| compound | symmetry | case | functional | remark | result |
|---|---|---|---|---|---|
| SiH4* + Cl* -> SiH3* + HCl* step on the Si-terminated TaSi2(10-12) slab | - | - | RPBE//rev-vdW-DF2 | not checked against measurements | ΔE_rxn (species adsorbed separately) 0.74 eV |
| gas-phase reaction e + BCl2(OSiH3) → BCl2 + SiH3O⁺ + 2e with rearrangement of the cation | - | - | r2SCAN-D4//ωB97X-D3(BJ) | not checked against measurements | 0 K thermochemical threshold energy 12.44 eV |
| tetragonal (P42/nmc) ZrO2 with Al on 6.25% of the cation sites and compensating vacancies on 1.56% of the O sites | - | clamped to the polar phase's (111) plane at -1% biaxial strain, in its own lowest orientation, one quasi-random Zr30Al2O63 cell | r2SCAN | the same calculation in r2SCAN+rVV10 missed its lab check; functionals disagree widely | ε_r^S (static, mean) 66.0; out-of-plane static permittivity at fixed strain, fourfold axis about 55° from the film normal 95.4; smallest principal static relative permittivity, strain-clamped 19.1; intermediate principal component of the static permittivity tensor (clamped) 49.7; maximum principal value of the clamped static dielectric tensor (constant strain) 129.1 |
| A15 Mo3Ge | Pm-3n | no grain boundaries, completely diffuse surface scattering, orientation average | RPBE + a Boltzmann size-effect model | not checked against measurements; its bulk resistivity comes from a calculation that missed its lab check | electrical resistivity as a 5 nm thin film at 295 K 26.0 μΩ cm; electrical resistivity as a 10 nm thin film at 295 K 21.3 μΩ cm; electrical resistivity as a 20 nm thin film at 295 K 18.9 μΩ cm; electrical resistivity as a 50 nm thin film at 295 K 17.6 μΩ cm |
| tetragonal BaTiO3 | P4mm | Ni_Ba center | HSE06 | the perfect host is probably unstable at 0 K | nearest-neighbor Ni-O distance (charge state +1) 1.79 Å; magnitude of the Ni displacement from its lattice site for defect charge +1 1.49 Å; nearest-neighbor Ni-O distance (charge state 0) 1.95 Å; magnitude of the Ni displacement from its lattice site for defect charge 0 1.27 Å; nearest-neighbor Ni-O distance (charge state -1) 2.04 Å; magnitude of the Ni displacement from its lattice site for defect charge -1 1.49 Å |
| Mo(211) | - | - | RPBE | - | work function 3.91 eV |
| scandium-doped wurtzite GaN (50% of cation sites) | - | relaxed lattice parameters and positions (zero stress), one Ga24Sc24N48 SQS, no configurational averaging | r2SCAN | the same calculation in r2SCAN+rVV10 missed its lab check | ordinary component of the high-frequency dielectric tensor, E ⊥ c 5.86; ε∞ (E ∥ c) 6.10 |
| electron-attachment-induced fragmentation of vapor-phase CF3CH2CHF2 into CF3CH2CHF⁻ and neutral F | - | parent molecule: 1,1,1,3,3-pentafluoropropane | PBE0-D3(BJ)//ωB97X-D3(BJ) | not checked against measurements | 0 K thermochemical threshold energy 4.38 eV |
| a Ga dangling bond (backed by three N) near the interface of HfO2 on GaN(0001) | - | 0.7 Å into the GaN from interface 1, the Ga face, (0001), of GaN against HfO2 | HSE06 | one site in one model; one charge is only metastable; this method failed its lab check on Si and SiC | 0/-1 trap level above the GaN valence band edge 3.30 eV; energy from the 0/-1 defect transition level up to the GaN CBM -0.08 eV; 0/-1 CTL referenced to the VBM of amorphous HfO2 4.35 eV; CTL (0/-1) depth below the a-HfO2 CBM 1.20 eV |
| Ga1 In1 O4 Zn1 | P2/m | V_O center, cation-ordered structure, O site coordinated by 3 In + 1 Zn, average distance 2.12 Å, total magnetic moment 1 μB for q = +1 and 0 μB for q = 0, metastable configuration for q = 0 | HSE06 | one charge is never the lowest (negative U); one vibration describes it poorly; such barriers missed their lab check, and real ones can be far lower | electron capture barrier E_b (classical, CCD, initial charge state q = +1) 0.04 eV; electron capture barrier from Marcus theory (initial charge state +1) 0.05 eV; classical barrier to hole trapping by the defect in charge state 0, from configuration-coordinate curves 0.46 eV; hole capture barrier from Marcus theory (initial charge state 0) 0.48 eV |
| Σ15 (5-12)[11-2] symmetric tilt grain boundary in fluorite NiSi2 | - | - | PBEsol | not checked against measurements | grain boundary energy 0.989 J m-2 |
| elementary step CHCHCHC* → CHCHC* + CH* on Al3Sc(111) with mixed Al/Sc termination | - | - | r2SCAN+rVV10//rev-vdW-DF2 | the same calculation in rev-vdW-DF2 missed its lab check; a much lower path may exist | intrinsic activation energy of the surface step, from the adsorbed reactant 1.50 eV |
| the third transition state in the aqueous cleavage of the Si-N bond of Si(NHSiH3)2F-NHSiH3 (a cluster model of silicon nitride) by HF with HCl | - | 3 further explicit waters, etchant at 1 mol/L, its parts already together, associative path; at this point: Si-O forms | B3LYP-D4/C-PCM | - | Si-N bond distance (bond to the leaving group) 1.879 Å; magnitude of the unstable-mode frequency 90 cm^-1; internuclear distance of the nascent Si–O bond 2.913 Å; entering group–reaction centre–leaving group angle 75 deg |
| an O vacancy with added 2 H near the interface of amorphous Al2O3 on β-Ga2O3(-201) | - | 1.1 Å into the amorphous Al2O3 from interface 1 | HSE06 | one site in one model; the passivant doesn't stay bonded at the defect; a nearby site is lower; a lower state of another sort isn't counted; includes a wider rearrangement of the stack; its depth differs with its charge; this method missed its lab check | defect transition energy (+4/+2) measured upward from the top of the β-Ga2O3 valence band 1.90 eV |
| gaseous IrCp(CO)(SMe2) | - | name: carbonyl(cyclopentadienyl)(dimethyl sulfide)iridium | PBE0-D3(BJ)//ωB97X-D3(BJ) | not checked against measurements | IE_v 6.52 eV; adiabatic IP 6.29 eV |
| polar orthorhombic (Pca21) ZrO2 with Y on 6.25% of the cation sites and compensating vacancies on 1.56% of the O sites | - | (001) film at -3% biaxial strain, one quasi-random Zr30Y2O63 cell, uniform polarization reversal with the polar and spacer layers swapping roles | HSE06 on r2SCAN+rVV10 geometries | not checked against measurements | polarization switching barrier 35.9 meV per formula unit |